formula & symmetry & functional & remark & result \\
\hline
TiRhZn6 & P-6m2 & r²SCAN & - & elastic stiffness constant C$_{11}$ 179 GPa; elastic stiffness constant C$_{12}$ 118 GPa; elastic stiffness constant C$_{13}$ 83.0 GPa; elastic stiffness constant C$_{33}$ 233 GPa; elastic stiffness constant C$_{44}$ 60.9 GPa \\
LiBaB9O15 & R3c & r²SCAN & - & average Bader charge of Li 0.92 e; average Bader charge of Ba 1.75 e; average Bader charge of B 2.43 e; average Bader charge of O -1.64 e \\
ordered Hf$_{0.75}$Zr$_{0.25}$Zn & P4/mmm & r²SCAN & metallic, and in good metals electrons carry most of the heat & B/G ratio 2.23; longitudinal elastic wave velocity (v$_l$) 4.36 km/s; S-wave velocity V$_S$ 2.31 km/s; mean acoustic wave velocity 2.58 km/s; Debye temperature 295 K; glass limit of κ$_{lat}$ 0.73 W/m-K \\
Rh$_2$Y$_6$Te$_3$S & C2/m & r2SCAN+rVV10 & - & electronic density of states N(E$_F$) with SO coupling 0.52 per eV per atom \\
IrY$_2$Li & Fm$\bar{3}$m & r²SCAN & - & electronic density of states N(E$_F$) with SO coupling 0.49 per eV per atom; spin-orbit-corrected cohesive energy E$_{coh}$ 4.62 eV atom⁻¹ \\
Ba2SrInO & P4/mmm & r2SCAN+rVV10 & - & intraband plasma frequency 2.02 eV; v$_F$,rms 3.71 ×10⁵ m/s; bulk resistivity × electron mean free path 46.6 ×10⁻¹⁶ Ω m²; plasma frequency along the direction where it is lowest 1.87 eV; highest plasma frequency ω$_p$ in any direction 2.30 eV; best-axis ρλ 36.0 ×10⁻¹⁶ Ω m² \\
TlCsSiTe$_3$ & C2/m & r2SCAN+rVV10 & - & formation enthalpy -0.56 eV atom⁻¹ \\
CdGa2Br6 & C2/c & r2SCAN+rVV10 & - & energy offset between the first and second valence bands 0.04 eV \\
K2VW3O12 & C2/m & r2SCAN+U & - & energy above the ground-state hull 35 meV atom⁻¹; D$_{calc}$ 5.50 g/cm3 \\
Cu$_4$PtLa & F$\bar{4}$3m & r²SCAN & - & abs. cross section per particle volume (small sphere in water, 400–700 nm) 16 μm²/μm³; abs. cross section per particle volume (small sphere in water, 700–1350 nm) 6.7 μm²/μm³ \\
Rb2TeBr4F2 & C2/m & r2SCAN+rVV10 & - & electron effective mass along b 0.31 m₀; electron effective mass along the a axis 2.5 m₀ \\
C$_6$H$_{15}$BrN$_2$O$_4$ & P2$_1$ & r2SCAN+rVV10 & - & rigidity modulus 4.8 GPa; Young's modulus of elasticity 13.1 GPa; ν 0.35; D$_{calc}$ 1.65 g/cm3; inverse volume compressibility 13.5 GPa; universal anisotropy index A^U 2.2 \\
Ti6SiN4 & Cmcm & r²SCAN & - & bulk modulus K 222 GPa \\
ZnMg$_{16}$Ba$_2$ & R3m & r²SCAN & metallic, and in good metals electrons carry most of the heat & B/G ratio 1.50; longitudinal elastic wave velocity (v$_l$) 5.04 km/s; S-wave velocity V$_S$ 3.00 km/s; mean acoustic wave velocity 3.32 km/s; Debye temperature 333 K; glass limit of κ$_{lat}$ 0.70 W/m-K \\
ScPdIn2 & I4/mmm & r²SCAN & - & bare Drude plasma energy 4.71 eV; minimum Drude plasma frequency over polarization directions 4.66 eV; lowest bulk plasmon energy 11.68 eV; plasmonic quality factor −ε$_1$/ε$_2$ at 633 nm 0.42; percentage of solar radiation absorbed by an opaque slab 36 %; luminous transmittance of a 10 nm thick film 25 % \\
SnSbTe$_4$ & C2/m & r2SCAN+rVV10 & - & calculated fundamental gap including spin–orbit effects 0.00 eV \\
BaLaS2 & R-3m & r2SCAN+rVV10 & - & abs. cross section per particle volume (small sphere in water, 400–700 nm) 9.9 μm²/μm³; abs. cross section per particle volume (small sphere in water, 700–1350 nm) 36 μm²/μm³ \\
La$_6$AsSe$_3$S$_2$ & C2/m & r2SCAN+rVV10 & - & intraband plasma frequency 3.68 eV; v$_F$,rms 5.44 ×10⁵ m/s; bulk resistivity × electron mean free path 20.9 ×10⁻¹⁶ Ω m²; plasma frequency along the direction where it is lowest 3.04 eV; highest plasma frequency ω$_p$ in any direction 4.00 eV; best-axis ρλ 17.9 ×10⁻¹⁶ Ω m² \\
NpPbCsCl$_6$ & Imma & r2SCAN+U & - & average Bader charge of Cs 0.94 e; average Bader charge of Pb 1.36 e; average Bader charge of Np 2.12 e; average Bader charge of Cl -0.74 e \\
Pt$_{12}$MgB$_4$ & Im$\bar{3}$ & r²SCAN & - & Pt 5d contribution to N(E$_F$) in states per eV per Pt atom 0.45; B 2p contribution to N(E$_F$) in states per eV per B atom 0.14 \\
C10H16N8O3 & I41 & r2SCAN+rVV10 & - & energy above the ground-state hull 204 meV atom⁻¹; E$_{coh}$ 4.59 eV atom⁻¹; D$_{calc}$ 1.56 g/cm3 \\
La$_3$CaN$_4$ & Pm$\bar{3}$m & HSE06 & - & calculated spin-resolved band gap (one channel) 1.29 eV \\
RuCoTaMg & F$\bar{4}$3m & r²SCAN & - & formation enthalpy -0.24 eV atom⁻¹ \\
SnSr$_2$Si$_2$ & Cmmm & r²SCAN & - & interband contribution to ε$_2$ at 0.5 eV 25; interband contribution to ε$_2$ at 0.75 eV 22; interband contribution to ε$_2$ at 1 eV 17; interband contribution to ε$_2$ at 1.25 eV 22; interband contribution to ε$_2$ at 1.5 eV 18; interband contribution to ε$_2$ at 2 eV 13 \\